Simulation summary

PW91 gives Be₃ZnSTeSe₂ [No. 8] (remark: doubtful: it includes the strain energy of another functional's geometry) a mixing enthalpy with respect to R3m Be₃ZnSSe₃ and R3m Be₃ZnSTe₃ of 20.91 meV atom⁻¹.